crystal & space group & system & observed & functional & remark & calculated minimum vertical band gap [eV] \\
\hline
Sn$_{2}$ZrHfO$_{6}$ & R3m & - & - & r²SCAN & - & 3.188 \\
ordered Ge$_{0.5}$Si$_{0.5}$O$_{2}$ & I$\bar{4}$ & - & - & HSE06@PBE & - & 6.776 \\
MgSnSiO5 & Amm2 & +1.6% uniaxial strain along [001] & - & HSE & - & 4.293 \\
4H-SiC & - & ε$_{biax}$ = +0.75% in the (0001) plane & unstrained SiC (cubic, F-43m): smallest direct gap 6.0 eV (300 K) & GW (G0W0@PBEsol) & - & 4.378 \\
Ga5AlN6 & P31m & +1% uniaxial strain along [11-20] & - & HSE06@PBE & - & 3.265 \\
ordered CdS$_{0.8}$Se$_{0.2}$ & R3m & - & - & GGA-PBEsol & - & 0.648 \\
ordered WS$_{1.5}$Se$_{0.5}$ & Cm & at 4 GPa & - & GLLB-SC & - & 1.758 \\
BaCaTi$_{2}$O$_{6}$ & P4/mmm & same cell size and shape as BaSrTi$_{2}$O$_{6}$ & - & TASK & - & 2.787 \\
MgGa$_{2}$N$_{2}$F$_{2}$ & F$\bar{4}$3m & same cell size and shape as MgAl$_{2}$N$_{2}$F$_{2}$ & - & PW91 & - & 0.454 \\
MgY$_{2}$O$_{4}$ & I4/mmm & - & - & rSCAN & - & 3.642 \\
cubic CaTiO$_{3}$ & Pm$\bar{3}$m & at 3 GPa & CaTiO3 (orthorhombic perovskite, Pnma) at ambient pressure: smallest direct gap 3.5 eV (Gamma-Gamma, approximate) & r2SCANh & - & 3.696 \\
Cd$_{4}$Bi$_{6}$ICl & C2 & - & - & GGA-PBE & - & 0.487 \\
Ga$_{5}$AlP$_{6}$ & P3m1 & under +6.75% shear between [0001] and [1$\bar{1}$00] & - & GGA-PBEsol & - & 1.480 \\
berthierite (FeSb2S4) & Pnma & -2.4% uniaxial strain along [100], other dimensions held & - & GGA-PBEsol & doubtful: the gap is so narrow that the bands may be crossed or inverted & 0.361 \\
LuScSi2O7 & C2 & - & - & HSE & - & 6.720 \\
rhombohedral BiFeO3 & R3c & - & - & GGA-PBEsol & - & 1.021 \\